| compound | space group | method | volume [Å³ per atom] |
|---|---|---|---|
| Cs3FeCl5 | P21/m | r²SCAN+U+rVV10 | 31 |